Simulation summary

At the r²SCAN + Landauer transport level, N at the Σ3 (111) symmetric tilt boundary about [1-10] in bcc W (interstitial solute, areal density 5.75 nm⁻²) (remark: this method missed its lab check on pure metals' clean boundaries; the functionals differ widely on the added resistance; may not be converged) shows a ΔγGB (specific resistance change from the clean GB) of 0.33 fΩ m², an AR of 1.80 fΩ m², an average electron reflection coefficient of 60.4 % and a Landauer G/A of 0.3349 ×10¹⁵ S/m².